DFT results

Calculations on the (102) surface of Ba2CuHgO4 (P4/mmm) with DFT-r2SCAN yield a surface formation energy of 0.71 J m⁻².
Calculations on the (150) face of Hf₃AlC (Cmcm) with DFT-r2SCAN yield a surface formation energy of 2.18 J m⁻².
With DFT-r2SCAN, we obtain for the (102) face of Al₂BiP (I4̄2d) a surface formation energy of 0.67 J m⁻².
With r2SCAN+rVV10, we obtain for the (0001) face of MgGa₂Te₄ (P3̄m1) a surface formation energy of 0.12 J m⁻².